amorphous SiO2 of low density, reaction Si-O + H2 → Si-H + H-O of one molecule with one Si-O bond, at the bond with the lowest transition state found by r2SCAN on r2SCAN+rVV10 geometries (remark: barely checked against measurements; the glass is a bond-switching model; probably about 0.2 eV too low, to judge by coupled cluster on molecules) → reaction barrier measured from the molecule's most stable state beside the bond 2.09 eV
hydroxylated (-111) surface of monoclinic ZrO2 with 4.5 bridging OH groups per nm², C atom (bonded to 3 H and C) of intact adsorbed RuCpEt(CO)2, adsorbed at an areal density of 0.75/nm² by PBEsol ΔSCF on r2SCAN+rVV10 geometries (remark: not checked against measurements) → core-level C 1s binding-energy shift (relative to C bonded to 3 H and C in gaseous RuCpEt(CO)2) -0.34 eV
reaction Hf(MeCp)2* + H* → Hf(MeCp)* + MeCpH* on Hf/N-terminated HfN(100), MeCpH: 1-methylcyclopentadiene by harmonic transition-state theory on r2SCAN+rVV10//rev-vdW-DF2 (remark: the same calculation in rev-vdW-DF2 missed its lab check on barriers; only an estimate, as no saddle converged) → base-10 logarithm of the per-site forward rate constant in s⁻¹ at 200 °C and unit coverages -4.8, base-10 logarithm of the per-site forward rate constant in s⁻¹ at 300 °C and unit coverages -1.6, base-10 logarithm of the per-site forward rate constant in s⁻¹ at 400 °C and unit coverages 0.6, log10 of the reverse rate constant in s⁻¹ at 300 °C, per site at unit coverages 5.7
monoclinic HfO2 in P21/c, carbon-silicon pair (CO–SiHf), 4-fold Hf-coordinated O site, mean distance 2.20 Å, total magnetic moment 0 μB for q = +2 and 1 μB for q = +1, metastable configuration for q = +2 by r2SCAN (remark: it has rearranged away from the named sites; one charge is never the lowest (negative U); the host also self-traps holes; such energies were too low in their lab check) → vertical PL energy, valence band hole captured by the defect at q = +1 0.43 eV, E_opt (vertical), hole photoionization to the valence band from charge +2 2.76 eV
formation of H2SO4 and SiH2(OH)(OSbH2) from S(O)2(OH)(OOH) and SiH2(OH)(SbH2) in aqueous solution, 1 mol dm⁻³ in pure water, undissociated forms, no explicit solvent by PBE0-D3(BJ)/SMD//B3LYP-D4 (remark: checked against only a few measurements) → Gibbs free energy of reaction at 25 °C -423.1 kJ mol⁻¹
Pd2Si in P-62m, vacancy-mediated migration of germanium, Pd sublattice, paired with V_Pd, rich limits at the elemental references or the onset of spontaneous vacancy formation, other compounds not considered by optB86b-vdW on r2SCAN geometries (remark: the same calculation in r2SCAN missed its lab check; diffusion in real samples may be far faster) → Q with thermal equilibrium vacancies (Pd-rich limit) 2.40 eV, Q with thermal equilibrium vacancies (Si-rich limit) 1.39 eV
Hf0.5Zr0.5O2 (Pca2₁), (101) growth plane, -2% biaxial strain, disorder represented by a single quasi-random Hf16Zr16O64 supercell by r2SCAN+rVV10 → average polar anion displacement relative to the fluorite structure 0.302 angstrom
clean AlN(10-10), ordered monolayer of the carboxylic acid C8H8O2 (R-COOH → RCOO* + H*, R = benzyl, H* on a surface anion), molecular coverage 2.59 nm⁻², 2 per periodic cell by BEEF-vdW on rev-vdW-DF2 geometries (remark: this kind of calculation missed its lab check; such changes were mostly too negative) → coating-induced vacuum level shift without band bending -1.34 eV
gas-phase protolysis Rh(CH2CHCHCH2)Cp + CH3C(O)OH → Rh(CH2CHCHCH2)(CH3C(O)O) + CpH by transition-state theory with Eckart tunneling on PW6B95-D3(BJ)//ωB97X-D3(BJ) (remark: the same calculation in ωB97M-V missed its lab check on rates) → log₁₀ of the second-order rate constant (cm³ molecule⁻¹ s⁻¹) in the infinite-pressure limit at 100 °C -32.1, log₁₀ of the second-order rate constant (cm³ molecule⁻¹ s⁻¹) in the infinite-pressure limit at 200 °C -28.6, log₁₀ of the second-order rate constant (cm³ molecule⁻¹ s⁻¹) in the infinite-pressure limit at 300 °C -26.2, log₁₀ of the second-order rate constant (cm³ molecule⁻¹ s⁻¹) in the infinite-pressure limit at 400 °C -24.6
reaction AlH(hfac)* → Al(hfac)* + H* on Cu(111), hfac: hexafluoroacetylacetonate by optB88-vdW//rev-vdW-DF2 (remark: this method puts whole depositions too far uphill) → reaction energy E_rxn, non-interacting separate adsorbates 0.01 eV
θ-Al2O3 in C2/m, N on O's site next to N on O's site, charge -1, spin 1/2, on the O site with 3 Al at a mean 1.79 Å and the O site with 3 Al at a mean 1.79 Å, about C2h symmetry, nucleus: O with 3 Al at 1.75 to 1.87 Å, 3.04 Å from the atom with the most spin, mean of 2 alike by DD-PBE0 on HSE06 geometries (remark: this charge is never the stable one) → ¹⁷O Fermi contact term -2.55 MHz, uniaxial hyperfine constant b of the oxygen-17 nucleus (A∥ = a + 2b) -1.53 MHz, ¹⁷O quadrupolar coupling constant CQ 4.00 MHz, spin-up minus spin-down electron count in the atom's Voronoi cell 0.010 electrons
gas-phase formation of MoH(O)2F and SiF(CH3)3 from MoO2F2 and SiH(CH3)3 via ligand exchange by PW6B95-D3(BJ)//ωB97X-D3(BJ) (remark: not checked against measurements) → enthalpy of activation at 298 K (singlet pathway, from separated reactants) 37.7 kJ mol⁻¹
glassy InGaZnO4, reaction Ga-O + CH3OH → Ga-OCH3 + H-O of one molecule with one Ga-O bond, at one 1.85 Å bond picked as typical, with the attacked Ga bonded to 4 O, and the leaving O to 1 Ga, 1 Zn and 1 In at angles of 112° and 119° to the bond, in the product by r2SCAN+rVV10 (remark: a learned potential made the glass; other bonds change too; the molecule falls apart with no barrier; the attacked bond doesn't fully break) → leaving-group distance d(Ga–O_lg) at the attacked Ga 1.91 angstrom, distance between the attacked Ga and the O of the molecule 2.05 angstrom, interatomic distance between the reacting molecule's O and the migrating H 2.20 angstrom, distance d(O–H) between the leaving and transferred atoms 0.98 angstrom
SiH2Cl2* → SiHCl2* + H* on Si-terminated IrSi(011) (b < a < c) with 5.1 F nm⁻² preadsorbed, surface cell area 1.57 nm² by optB88-vdW//rev-vdW-DF2 (remark: the same calculation in rev-vdW-DF2 missed its lab check on clean surfaces' barriers; the clean surface's value is doubtful) → ΔEa,app (covered − clean), with gas-phase reference states -0.16 eV
reaction Ir(Me-amd)(CO)2* → Ir(CO)2* + Me-amd* on Ir(111) precovered with 5.0 C2H5 per nm², 1.61 nm² cell, Me-amd: N,N'-dimethylacetamidinate by harmonic transition-state theory on RPBE//rev-vdW-DF2 (remark: the barrier may be far too high, as the path may not begin at the reactant's lowest pose; the saddle has no imaginary mode on a rigid slab; the saddle is mainly another motion than the bond's breaking; may be too fast, as any rise to the separated fragments isn't counted) → log10 of the probability of reaction per impinging gas molecule at 300 °C, provided the layer does not block it -48.2
reaction ZrCp2Cl2* + H* → ZrCp2Cl* + HCl* on Al-terminated D023-ZrAl3(110) by harmonic transition-state theory on r2SCAN+rVV10//rev-vdW-DF2 (remark: the same calculation in rev-vdW-DF2 missed its lab check on barriers; the path's real top is probably higher; only an estimate, as no saddle converged) → base-10 logarithm of the per-site forward rate constant in s⁻¹ at 200 °C and unit coverages -5.7, base-10 logarithm of the per-site forward rate constant in s⁻¹ at 300 °C and unit coverages -2.4, base-10 logarithm of the per-site forward rate constant in s⁻¹ at 400 °C and unit coverages 0.0, log10 of the reverse rate constant in s⁻¹ at 300 °C, per site at unit coverages 9.3
polar orthorhombic (Pca21) ZrO2 with Sn on 6.25% of the cation sites, (111) film, +2% biaxial strain, Zr30Sn2O64 SQS cell, homogeneous polarization switching via the tetragonal phase by LDA (remark: the same calculation in r2SCAN+rVV10 missed its lab check; real films switch at far lower fields) → intrinsic coercive field from the maximum slope of the switching path, forward 7.4 MV/cm, homogeneous-switching coercive field from the path's steepest slope, backward 7.6 MV/cm
NH2 adsorbate on RuSi(110) in the CsCl structure, terminated by both Ru and Si, carrying 6.2 preadsorbed N per nm², surface cell area 0.97 nm² by rev-vdW-DF2 (remark: the surface itself rearranges; an adsorbed state may be short-lived) → d(N_ads–Si_surf), shortest 1.77 angstrom, d(N_ads–Ru_surf), shortest 2.33 angstrom, intramolecular N–H bond length of the adsorbed species 1.02 angstrom
gaseous Rh(Me-amd)(SiH2Cl)Cl(CO), Me-amd: N,N'-dimethylacetamidinate by ωB97X-D3(BJ) → μ_tot 4.67 D
WS2, recoiling W atom, 2H polytype, bonded to 6 S, 150-atom cell at 0 K, at r2SCAN+rVV10's lattice, kicked about 3° off [0001], 48° from pointing at a bonded neighbour, on a line that passes 0.2 Å from the S atom 4.7 Å ahead, one trajectory after a recoil of 15.7 eV by r2SCAN molecular dynamics → PKA kinetic energy at t = 93.67 fs 1.22 eV, PKA kinetic energy at t = 141.45 fs 0.43 eV, PKA kinetic energy at t = 209.66 fs 0.20 eV, PKA kinetic energy at t = 314.23 fs 0.11 eV, PKA kinetic energy at t = 473.35 fs 0.08 eV
inward diffusion of O at the Ru(0001) surface, the most weakly bound atom of an adsorbed layer of 15.7 O atoms/nm² (9 per cell), with the others left on the surface, from its most stable site up to 2.15 Å deep to that 2.15 to 4.3 Å deep by BEEF-vdW + harmonic transition-state theory on rescaled rev-vdW-DF2 geometries and vibrations (remark: not checked against measurements) → log₁₀(k/s⁻¹) at 200 °C -3.4, log₁₀(k/s⁻¹) at 300 °C -0.5, log₁₀(k/s⁻¹) at 400 °C 1.5
clean TiN(100), ordered monolayer of the carboxylic acid C19H38O2 (R-COOH → RCOO* + ½ H2, R = octadecyl), molecular coverage 4.48 nm⁻², 2 per periodic cell by rev-vdW-DF2 (remark: not checked against measurements) → per-molecule reaction energy ΔEr (from the uncoated surface and gaseous reactant, ΔEr < 0 favorable) -3.78 eV, SAM formation energy per area vs the unfunctionalized surface and gas-phase precursor (favorable when negative) -16.9 eV/nm², work function of the unfunctionalized surface 3.19 eV
HfSiO4 in I41/amd, nitrogen-phosphorus pair (NO–PSi), lowest-energy configuration for each charge state by r2SCAN (remark: not checked against measurements) → (0/+) CTL above the VBM 0.93 eV, d(ET − EV)/dp, +1/0 level -5 meV/GPa, pressure dependence of the (+1/0) level depth below EC, d(EC − ET)/dP 30 meV/GPa
ZrSSe/HfSe2 heterobilayer (ZrSSe on top, Se-Zr-S from the bottom) with the top layer slid 1/6 of the long cell diagonal from AbC CaB stacking, commensurate cell strained to a common lattice, A/B/C lettering from the lowest plane up, upper case for anions, AbC AbC at a shift of 1/3 by r2SCAN+rVV10 (remark: not checked against measurements) → total energy relative to the AbC AbC-stacked bilayer 53.43 meV per unit cell, d_int (distance between the layers' facing atomic planes) 3.468 angstrom, potential step ΔV (upper minus lower vacuum) 43.8 mV
perovskite BaZrO3 with 1 Mg for Zr and 1 W for Zr in 8 formula units, lowest arrangement found, stress-free, space group C2/m by r2SCAN+rVV10 (remark: not checked against measurements; its symmetry isn't settled) → mean distance between magnesium and its coordinating neighbours 2.122 angstrom, shortest Mg–ligand distance 2.080 angstrom, effective number of neighbours coordinating magnesium 5.6, Δr_max(Mg) from the ideal site 0.00 angstrom, Δr_max(O) from the ideal site 0.20 angstrom
Si(100)-(2×1), with one Br on each dimer atom, one impact of a neutral 50 eV Ar atom, incident along the normal, aimed at a point 0.1 Å from the highest Si atom, on a line that passes 0.77 Å from Br 2.1 Å above the top and 0.10 Å from Si at the top, slab at 0 K, depths below the host's highest atom, negative above it by r2SCAN molecular dynamics (remark: one trajectory, not a mean) → projectile kinetic energy Ek at time 0.8 fs 50.01 eV, projectile kinetic energy Ek at time 5 fs 49.97 eV, projectile kinetic energy Ek at time 9.2 fs 49.28 eV, projectile kinetic energy Ek at time 13.5 fs 44.69 eV, projectile kinetic energy Ek at time 18.2 fs 26.52 eV, projectile kinetic energy Ek at time 20.7 fs 17.00 eV
atomic O adsorbed on Al/Cu-terminated η2-CuAl(001) (axes b < c < a) by rev-vdW-DF2 (remark: this method missed its lab check) → formation energy relative to H2O(g) and H2(g) -1.29 eV
zincblende ZnS, aluminum-sodium pair (AlZn–NaZn), charge 0, Cs symmetry, local vibrational mode: the 2nd highest of 5 found about its light atoms, mainly a stretch of S-Al by r2SCAN (remark: the defect has a further local mode, which wasn't calculated) → fractional contribution of the defect's aluminum atom to the kinetic energy of the mode 0.57, squared amplitude of the normalised mass-weighted eigenvector on one S atom at a distance of 2.27 Å from the defect Al 0.30, fraction of the mode's kinetic energy on an S atom 2.29 Å from the defect's Al (larger fraction of 2 such atoms) 0.05, fraction of the mode's kinetic energy on an S atom 2.29 Å from the defect's Al (smaller fraction of 2 such atoms) 0.04, angle between ⟨111⟩ and the displacement of the defect Al atom 13 deg
beta-Si3N4, carbon-germanium pair (CSi–GeSi), total magnetic moment 1 μB for q = +1 and 0 μB for q = 0, metastable configuration at q = 0 by HSE06 → (0/+) CTL above the VBM 0.59 eV, (0/+) CTL below the CBM 5.17 eV
TaN in P-6m2, vacancy-mediated migration of iron, on the N sublattice, in a pair with one N vacancy by r2SCAN (remark: this method missed its lab check; may not be converged with the cell's size; a lower path may be missing) → diffusion activation energy at constant vacancy concentration 1.71 eV
TaSi2 in P6222, V_Si–H complex, 2 Ta and 2 Si around the hydrogen atom by r2SCAN → q_Bader(H) -0.40 e, hydrogen atomic volume V from Bader partitioning 5.2 Å³
β-Ga2O3 in C2/m, beryllium-germanium pair (BeGa–GeGa), lowest-energy configuration for each charge state by HSE06 (remark: not checked against measurements) → charge-state +1 relaxation volume, Fermi level pinned to the valence band edge -7.7 Å³, relaxation volume in charge state +1 with the Fermi level at the conduction band minimum -0.3 Å³